Computed values

formula & system & method & remark & thermochemical reaction threshold ΔE(0 K) [eV] \\
\hline
gas-phase dissociative ionization e⁻ + IrMeF2 → IrF2 + CH3⁺ + 2 e⁻ & - & r²SCAN-D4//ωB97X-D3(BJ) & not checked against measurements & 12.95 \\
gas-phase dissociative ionization e⁻ + GaMe(OiPr) → GaMe + OiPr⁺ (rearranged) + 2 e⁻ & - & CCSD(T)//ωB97X-D3(BJ) & not checked against measurements & 8.08 \\
gas-phase EI fragmentation IrFCl + e⁻ → [IrCl]⁺ + F + 2e⁻ & - & ωB97M-V//ωB97X-D3(BJ) & not checked against measurements & 13.65 \\
HOCH2CH2OH(g) + e⁻ → CH2OH⁻(g) + CH2OH(g) & parent molecule: ethylene glycol & r²SCAN-D4//ωB97X-D3(BJ) & not checked against measurements & 3.66 \\
gas-phase ion-pair formation e⁻ + AlMeI → AlMe⁺ + I⁻ + e⁻ & - & ωB97M-V//ωB97X-D3(BJ) & not checked against measurements & 6.78 \\
the gas-phase dissociative electron attachment e⁻ + SiMe3(OH) → SiMe2(OH) + CH3⁻ & - & B2GP-PLYP-D3(BJ)//ωB97X-D3(BJ) & not checked against measurements & 3.93 \\
gas-phase dissociative electron attachment e⁻ + Mo(CO)3(CNMe) → Mo(CO)3⁻ + CNMe & CNMe: methyl isocyanide & B2GP-PLYP-D3(BJ)//ωB97X-D3(BJ) & not checked against measurements & 0.55 \\
the gas-phase dissociative electron attachment e⁻ + SiCl2(thf) → SiCl2⁻ + THF & thf: tetrahydrofuran & ωB97M-V//ωB97X-D3(BJ) & not checked against measurements & -0.27 \\
gas-phase dissociative ionization e⁻ + ZnEtBr → ZnEt⁺ + Br + 2 e⁻ & - & ωB97M-V//ωB97X-D3(BJ) & not checked against measurements & 11.01 \\
dissociative ionization of gaseous HfCl(NH2) to HfCl⁺ + NH2 + 2e⁻ by electron impact & - & ωB97M-V//ωB97X-D3(BJ) & not checked against measurements; the spin-orbit correction may lower a closed shell slightly too much; spin-contaminated & 11.53 \\
gas-phase dissociative ionization e⁻ + Si(iPr)Cl2 → SiCl2⁺ + iPr + 2 e⁻ & - & PBE0-D3(BJ)//ωB97X-D3(BJ) & not checked against measurements & 11.30 \\
gas-phase dissociative electron attachment e⁻ + MoPhF5 → MoF5⁻ + Ph & - & ωB97M-V//ωB97X-D3(BJ) & not checked against measurements & -2.02 \\